Calculated properties

Compound, Space group, Functional, D(E) averaged from about 0.4 eV below to about 0.4 eV above E_F [states/eV per atom]
Ag1 Cu2 Pt1, R3̄m, PBEsol, 0.370